Simulation summary

MgTl2F8 (C2/m)
functional: r2SCAN
mean Bader basin volume (Tl): 14.0 Å³
mean Bader basin volume (Mg): 4.5 Å³
mean Bader basin volume (F): 13.9 Å³

TlAgGa2Cl8 (R-3)
functional: r2SCAN+rVV10
mean Bader basin volume (Tl): 32.0 Å³
mean Bader basin volume (Ag): 19.4 Å³
mean Bader basin volume (Ga): 10.9 Å³
mean Bader basin volume (Cl): 29.1 Å³

HgRa3Ge2O8 (P-3m1)
functional: r2SCAN
mean Bader basin volume (Ra): 27.2 Å³
mean Bader basin volume (Hg): 17.0 Å³
mean Bader basin volume (Ge): 7.9 Å³
mean Bader basin volume (O): 15.5 Å³

GaSrAs (Pnma)
functional: r2SCAN+rVV10
mean Bader basin volume (Sr): 19.6 Å³
mean Bader basin volume (Ga): 21.9 Å³
mean Bader basin volume (As): 35.3 Å³

LaMnSb2 (P4/nmm)
functional: r2SCAN+rVV10
mean Bader basin volume (La): 23.2 Å³
mean Bader basin volume (Mn): 16.4 Å³
mean Bader basin volume (Sb): 32.9 Å³

ScLaB12 (P4/mmm)
functional: r2SCAN
mean Bader basin volume (La): 19.4 Å³
mean Bader basin volume (Sc): 12.7 Å³
mean Bader basin volume (B): 8.9 Å³

Sn4Cu3SrO12 (Im-3)
functional: r2SCAN
mean Bader basin volume (Sr): 14.7 Å³
mean Bader basin volume (Cu): 10.2 Å³
mean Bader basin volume (Sn): 9.7 Å³
mean Bader basin volume (O): 12.0 Å³

cubic HgCsCl3 (Pm-3m)
functional: r2SCAN+rVV10
mean Bader basin volume (Cs): 37.9 Å³
mean Bader basin volume (Hg): 19.0 Å³
mean Bader basin volume (Cl): 30.2 Å³

LiTlZn2Br6 (C2/c)
functional: r2SCAN+rVV10
mean Bader basin volume (Li): 4.0 Å³
mean Bader basin volume (Tl): 31.1 Å³
mean Bader basin volume (Zn): 14.1 Å³
mean Bader basin volume (Br): 39.6 Å³

Ni5BaGe3 (Cmcm)
functional: r2SCAN
mean Bader basin volume (Ba): 23.7 Å³
mean Bader basin volume (Ni): 13.3 Å³
mean Bader basin volume (Ge): 16.5 Å³

TiLaKO4 (P4/nmm)
functional: r2SCAN
mean Bader basin volume (K): 18.5 Å³
mean Bader basin volume (La): 17.8 Å³
mean Bader basin volume (Ti): 7.1 Å³
mean Bader basin volume (O): 14.0 Å³

Ti5Te8 (C2/m)
functional: r2SCAN+rVV10
mean Bader basin volume (Ti): 11.4 Å³
mean Bader basin volume (Te): 34.7 Å³

Na3Sc2UTe6 (C2/m)
functional: r2SCAN+rVV10
mean Bader basin volume (Na): 10.0 Å³
mean Bader basin volume (Sc): 12.1 Å³
mean Bader basin volume (U): 23.7 Å³
mean Bader basin volume (Te): 46.9 Å³

C9H12N2O5 (P21)
functional: r2SCAN+rVV10
mean Bader basin volume (C): 9.2 Å³
mean Bader basin volume (H): 4.4 Å³
mean Bader basin volume (O): 16.8 Å³
mean Bader basin volume (N): 9.8 Å³

Na4Pu3HfTe8 (R-3m)
functional: r2SCAN+rVV10
mean Bader basin volume (Na): 10.2 Å³
mean Bader basin volume (Pu): 23.5 Å³
mean Bader basin volume (Hf): 15.7 Å³
mean Bader basin volume (Te): 47.0 Å³

SnY2F8 (C2/m)
functional: r2SCAN
mean Bader basin volume (Y): 11.6 Å³
mean Bader basin volume (Sn): 18.6 Å³
mean Bader basin volume (F): 13.0 Å³

Ru4ZrSc3 (R-3m)
functional: r2SCAN
mean Bader basin volume (Sc): 10.0 Å³
mean Bader basin volume (Zr): 13.1 Å³
mean Bader basin volume (Ru): 22.2 Å³

Al8TaSc3 (R3m)
functional: r2SCAN
mean Bader basin volume (Sc): 12.3 Å³
mean Bader basin volume (Ta): 22.6 Å³
mean Bader basin volume (Al): 18.4 Å³

Na5P3O10 (C2/c)
functional: r2SCAN
mean Bader basin volume (Na): 8.7 Å³
mean Bader basin volume (P): 2.9 Å³
mean Bader basin volume (O): 17.7 Å³

AgPd2Mg8 (Cm)
functional: r2SCAN
mean Bader basin volume (Mg): 7.8 Å³
mean Bader basin volume (Pd): 50.4 Å³
mean Bader basin volume (Ag): 46.9 Å³

Mg6Sr6Ba (Immm)
functional: r2SCAN
mean Bader basin volume (Ba): 41.6 Å³
mean Bader basin volume (Sr): 29.7 Å³
mean Bader basin volume (Mg): 50.0 Å³

Pd2MoTi3 (Cmmm)
functional: r2SCAN
mean Bader basin volume (Ti): 10.3 Å³
mean Bader basin volume (Mo): 20.5 Å³
mean Bader basin volume (Pd): 20.9 Å³

Zn4Ag4Sr3 (Immm)
functional: r2SCAN
mean Bader basin volume (Sr): 20.7 Å³
mean Bader basin volume (Ag): 28.9 Å³
mean Bader basin volume (Zn): 22.1 Å³

BiSn2Rb2P (P3m1)
functional: r2SCAN+rVV10
mean Bader basin volume (Rb): 30.5 Å³
mean Bader basin volume (Sn): 37.3 Å³
mean Bader basin volume (Bi): 42.7 Å³
mean Bader basin volume (P): 34.2 Å³

Os4Lu3Si13 (Pm-3n)
functional: r2SCAN
mean Bader basin volume (Lu): 14.2 Å³
mean Bader basin volume (Os): 22.3 Å³
mean Bader basin volume (Si): 15.3 Å³

Pt3Y8AsTe4 (R-3m)
functional: r2SCAN+rVV10
mean Bader basin volume (Y): 16.0 Å³
mean Bader basin volume (Pt): 35.4 Å³
mean Bader basin volume (As): 34.1 Å³
mean Bader basin volume (Te): 40.2 Å³

WLa3O7 (P2_1/m)
functional: r2SCAN+U
mean Bader basin volume (La): 18.3 Å³
mean Bader basin volume (W): 9.7 Å³
mean Bader basin volume (O): 14.1 Å³

In5Ni2Sr (Immm)
functional: r2SCAN
mean Bader basin volume (Sr): 21.0 Å³
mean Bader basin volume (Ni): 17.8 Å³
mean Bader basin volume (In): 24.0 Å³

Ru2Ca2B2C (C2/m)
functional: r2SCAN
mean Bader basin volume (Ca): 13.6 Å³
mean Bader basin volume (Ru): 18.8 Å³
mean Bader basin volume (B): 15.7 Å³
mean Bader basin volume (C): 13.6 Å³

Sc2C (R-3m)
functional: r2SCAN
mean Bader basin volume (Sc): 14.2 Å³
mean Bader basin volume (C): 19.1 Å³

InIrLa4 (C2/c)
functional: r2SCAN
mean Bader basin volume (La): 29.8 Å³
mean Bader basin volume (Ir): 28.1 Å³
mean Bader basin volume (In): 42.2 Å³

InAuTi (F-43m)
functional: r2SCAN
mean Bader basin volume (Ti): 12.1 Å³
mean Bader basin volume (Au): 28.4 Å³
mean Bader basin volume (In): 21.6 Å³